Task: estimate the LAK on r2SCAN geometries result for an O atom (bonded to 2 Ga and 1 Zn; 3.79 Å from the defect) at interstitial H (charge -1; as H on metal; nearest metals Zn at 1.7 Å, In at 1.8 Å, Ga at 3.0 Å, Zn at 3.0 Å and Ga at 3.5 Å) in a-InGaZnO4 (cooling rate 270 K/ps) (remark: such values missed their lab check; a learned potential made the glass; usually not the lowest form at this charge).
Answer: quadrupole coupling C_Q of ¹⁷O -2.46 MHz